Calculated properties

Q: What does transition-state theory on rev-vdW-DF2//r2SCAN+rVV10 (no better than guessing on published processes) give for the initial uptake of SiCl4 with no inhibitor on bare buckled-dimer Ge(100)-p(2×2) vs a-SiO₂ (4.1 OH/nm²) (precursor at 10 Pa) (remark: this method missed its lab check on sticking probabilities; first steps on ideal surfaces, not a film's selectivity; one patch of a glass that a learned potential made; the limits are for a further step that takes 1 s or no time; the reference surface relaxed to a lower form; the slab has a lower form; this approach missed its lab check on selectivity; uptake on bare Ge may be too low)?
A: The lower bound of the common logarithm of the bare Ge to SiO₂ uptake-rate ratio at T = 400 °C is 3.6, the lower bound of the common logarithm of the bare Ge to SiO₂ uptake-rate ratio at T = 500 °C is 1.7, the lower bound of the common logarithm of the bare Ge to SiO₂ uptake-rate ratio at T = 600 °C is 0.3, the upper bound of log₁₀ of the uptake rate on bare germanium relative to SiO₂ at 400 °C is 5.2, the upper bound of log₁₀ of the uptake rate on bare germanium relative to SiO₂ at 500 °C is 4.8 and the upper bound of log₁₀ of the uptake rate on bare germanium relative to SiO₂ at 600 °C is 4.5.